First-principles data

wurtzite AlN, Ca_Al–Zn_Al center, charge 0, spin 1, about C1 symmetry, nucleus: Ca with 5 N at 2.17 to 2.82 Å, part of the defect, 2.23 Å from the atom with the most spin; DD-PBE0 on HSE06 geometries (remark: the isotropic part lacks core polarization); isotropic hyperfine coupling constant a_iso of ⁴³Ca: -17.7 MHz; anisotropic ⁴³Ca hyperfine constant b (A∥ = a + 2b): -3.45 MHz
wurtzite GaN, Ca_Ga–S_N center, charge +1, spin 1/2, about Cs symmetry, nucleus: Ca with 4 N at 2.18 to 2.53 Å and 1 S at 2.53 Å, part of the defect, 2.22 Å from the atom with the most spin; DD-PBE0 on HSE06 geometries (remark: the isotropic part lacks core polarization); isotropic hyperfine coupling constant a_iso of ⁴³Ca: -6.26 MHz; anisotropic ⁴³Ca hyperfine constant b (A∥ = a + 2b): -7.87 MHz
m-HfO2, Ca_Hf–H_i center, charge 0, spin 1/2, about C1 symmetry, nucleus: Ca with 1 H at 2.18 Å and 7 O at 2.21 to 2.48 Å, part of the defect, 2.48 Å from the atom with the most spin; r²SCAN on HSE06 geometries (remark: this charge is never the stable one; the isotropic part lacks core polarization); isotropic hyperfine coupling constant a_iso of ⁴³Ca: 0.14 MHz; anisotropic ⁴³Ca hyperfine constant b (A∥ = a + 2b): -1.23 MHz
cubic Y2O3 (No. 206), Ca_Y–H_i center, charge -1, spin 1/2, on the Y site with 6 O at a mean 2.28 Å, about C1 symmetry, nucleus: Ca with 6 O at 2.36 to 2.38 Å, part of the defect, 4.15 Å from the atom with the most spin; HSE06 (remark: this charge is never the stable one; the isotropic part lacks core polarization); isotropic hyperfine coupling constant a_iso of ⁴³Ca: -2.46 MHz; anisotropic ⁴³Ca hyperfine constant b (A∥ = a + 2b): -0.51 MHz